When a Mo atom occupying a vanadium lattice site (Mo_{V}) in rhombohedral AlV₃Nb₂ (R-3m, no. 166) (site fraction 1/12) is calculated with PET-OMAD-S (machine-learned potential), the ΔE_sub is -0.14 eV. We ran GGA-PBEsol on a Ba atom occupying a Ca lattice site (Ba_{Ca}) in cubic CaSiO₃ perovskite (site fraction 1/8) and found that its ΔE_sub is 1.79 eV. We ran HSE on a Cd atom occupying a Mg lattice site (Cd_{Mg}) (site 1 of 3) in tetragonal Ga₂Mg₆Sr (P4/mmm, no. 123) (site fraction 1/24) (remark: doubtful: it includes the strain energy of another functional's geometry) and found that its ΔE_sub is -0.34 eV. We ran r²SCAN on a Bi atom occupying a Zn lattice site (Bi_{Zn}) in defect chalcopyrite Ga₂ZnSe₄ (I-4, no. 82) (site fraction 1/5) and found that its ΔE_sub is 3.03 eV. We ran r²SCAN+rVV10 on a Cu atom occupying a Ni lattice site (Cu_{Ni}) (site 3 of 3) in orthorhombic Ni₄IrCa₂Sb₃ (C222, no. 21) (site fraction 1/12) and found that its ΔE_sub is 0.22 eV. When a F atom occupying a Cl lattice site (F_{Cl}) in triclinic WLuO₄Cl (P-1, no. 2) (site fraction 1/4) is calculated with GGA-PBEsol, the ΔE_sub is -2.03 eV. When a Hf atom occupying a Ta lattice site (Hf_{Ta}) (site 3 of 3) in rhombohedral WTa₃O₆ (R3, no. 146) (site fraction 1/12) is calculated with r²SCAN+rVV10+SOC (remark: doubtful: the cells may differ in a second way, such as a distortion that only some of them made, so their differences needn't come from the stated change), the ΔE_sub is -2.55 eV. We ran AM05 on a Ge atom occupying an Al lattice site (Ge_{Al}) (9-fold site) in tetragonal Al₆IrLa (P4/mmm, no. 123) (site fraction 1/24) (remark: doubtful: it includes the strain energy of another functional's geometry) and found that its ΔE_sub is 0.28 eV.